Formula & Space group & System & Functional & Result \\
\hline
Ba2GdCu2CoO7 & Pmmm, #47 & - & r2SCAN+U & bulk modulus 121 GPa \\
BiMoO4 & Cmcm, #63 & neutral O vacancy defect & DFT-r2SCAN & total magnetic moment change ΔM upon vacancy formation 0.87 μB \\
CrB-type CaSi & Cmcm & - & DFT-r2SCAN & G 42 GPa; Young modulus 101 GPa \\
copper(II) hexafluorotitanate (CuTiF6) & P-1, #2 & - & r2SCAN+U+rVV10 & largest site-resolved magnetic moment 0.83 μB; μ_0M_s 0.00 T; magnetic energy difference ΔE = E_other − E_FM (lowest-energy other order) -1 meV per magnetic atom \\
LaCu2Ga2 & P4/nmm, #129 & - & r2SCAN+rVV10 & total magnetic moment per atom 0.00 Bohr magnetons per atom \\
ZnSnF4 & Pnna, #52 & - & DFT-HSE06 & calculated bandgap 3.90 eV \\
orthorhombic perovskite lead zirconate & Pbam, #55 & - & DFT-HSE06 & total magnetic moment per atom 0.00 Bohr magnetons per atom \\
SrPtCd2 & Cmcm, #63 & - & r2SCAN+rVV10 & formation energy -0.59 eV atom⁻¹ \\
Ag2CdSiTeSe3 & Cm, #8 & - & r2SCAN+rVV10 & formation energy -0.34 eV atom⁻¹ \\
Lu4SiS3 & I4/mmm, #139 & - & r2SCAN+rVV10 & G 68 GPa; Young modulus 165 GPa \\
HfNbC2 & R-3m, #166 & - & DFT-r2SCAN & formation energy -0.89 eV atom⁻¹ \\
AsS2 & P21, #4 & Ge-on-As substitution & the study of a defect (r2SCAN+rVV10, against HSE06's band edges) & E_form (mid-gap Fermi level, growth conditions favoring the defect) 0.89 eV \\